formula; symmetry; system; functional; αL(300 K) from MD with a DFT-corrected MLIP [10⁻⁶/K]
LaTaO4; Cmc21; temperature: 1200; PET-MAD corrected by r²SCAN, by classical dynamics at 300 K; 8.1
Ba3Hf2Ta2O12; P-4m2; temperature: 1200; PET-MAD corrected by r²SCAN, by classical dynamics at 300 K; 7.0
TbCuO2; R-3m; temperature: 1200; PET-OMat corrected by r²SCAN, by classical dynamics at 300 K; 4.1
BaTa2O6; P-31m; temperature: 1200; PET-MAD corrected by r²SCAN, by classical dynamics at 300 K; 6.6
BaSm2PtO5; P4/mbm; -; PET-OMat corrected by r²SCAN, by classical dynamics at 300 K; 12.6
LiAlSi2O6; P21212; temperature: 1200; PET-MAD corrected by r²SCAN, by classical dynamics at 300 K; 6.1
MgV2O6; I4/mmm; temperature: 800; PET-OMAD corrected by PBEsol, by classical dynamics at 300 K; -19.0
hexagonal SmPO4; -; temperature: 1200; PET-OMat corrected by r²SCAN, by classical dynamics at 300 K; 5.7